DFT-HSE06 run on MgCu₂SiTe₂S₂ (Pmn2₁, No. 31) finished: mixing energy relative to MgCu₂SiS₄ and MgCu₂SiTe₄ in the Pmn21 structure = 56.80 meV/atom
DFT-HSE06 run on MgCu2SiTeS3 (Pmn21) finished: mixing energy relative to MgCu₂SiS₄ and MgCu₂SiTe₄ in the Pmn21 structure = 46.54 meV/atom